Calculated properties

With transition-state theory on rev-vdW-DF2//r2SCAN+rVV10, we obtain for the reaction Mo(NMe2)4 → Mo(NMe2)3* + NMe2* (Mo(NMe2)4 = tetrakis(dimethylamido)molybdenum) at a full inhibitor layer of aniline (bound by aniline → C6H6N* + ½ H2; 2.7 per nm²) on bare W(110) (1.48 nm² cell, gas at 10 Pa) (remark: not checked against measurements; from a constrained structure, not a true saddle; its electronic state is in doubt; with estimated vibrations) a log10 of the rate constant of the reaction from the adsorbed state in s⁻¹ (250 °C) of -30.4.

With transition-state theory on r2SCAN+rVV10, we obtain for the reaction [C6H6N]* + RuCpEt(CO)2 → Et* + [C6H6N]Ru(C5H5)(CO)2 (RuCpEt(CO)2 = dicarbonyl(cyclopentadienyl)(ethyl)ruthenium) at a full inhibitor layer of aniline (bound by aniline → C6H6N* + ½ H2; 4.5 per nm²) on bare TiN(100) (1.78 nm² cell, gas at 10 Pa) (remark: not checked against measurements; from a constrained structure, not a true saddle; with estimated vibrations) a log10 of the prefactor of the reaction from the adsorbed state in s⁻¹ (250 °C) of 12.0 and a log10 of the rate constant of the reaction from the adsorbed state in s⁻¹ (250 °C) of -46.6.

Calculations on the reaction C3H7O* + H2O → iPrOH + OH* at a full inhibitor layer of isopropanol (bound by iPrOH + OH* → C3H7O* + H2O; 5.0 per nm²) on a-HfO2 (6.7 OH/nm²) (in-plane cell area 1.19 nm², pressure of the gas 10 Pa) with transition-state theory on rev-vdW-DF2//r2SCAN+rVV10 (remark: r2SCAN+rVV10 missed its lab check on layers' densities and losses; an unconfirmed saddle; one patch of a glass that a learned potential made; other bonds change too; the loss may only thin the layer; the product isn't quite the equation's; the top comes before the co-reactant splits; with estimated vibrations) yield a log10 of the net rate per site in s⁻¹, ignoring competing reactions (150 °C) of 0.4, a log10 of the net rate per site in s⁻¹, ignoring competing reactions (250 °C) of 0.9, a log10 of the net rate per site in s⁻¹, ignoring competing reactions (350 °C) of 1.3 and a log10 of the net rate per site in s⁻¹, ignoring competing reactions (450 °C) of 1.6.

Calculations on the reaction Hf(NMe2)4 → Hf(NMe2)3* + NMe2* (Hf(NMe2)4 = tetrakis(dimethylamido)hafnium) at a full inhibitor layer of 1-octanethiol (bound by OctSH → C8H17S* + ½ H2; 5.7 per nm²), less one molecule per cell, on bare Ru(0001) (1.57 nm² cell) with rev-vdW-DF2//r2SCAN+rVV10 (remark: not checked against measurements; from a constrained structure, not a true saddle; the inhibitors move aside, over an unknown barrier; the reference layer relaxed to a lower form) yield a transition-state energy (relative to the separated reactants) of 5.04 eV, an activation barrier (from the adsorbed state) of 5.59 eV and a shift of the transition-state energy by the inhibitor (inhibited less uninhibited surface, each at its best site) of 7.60 eV.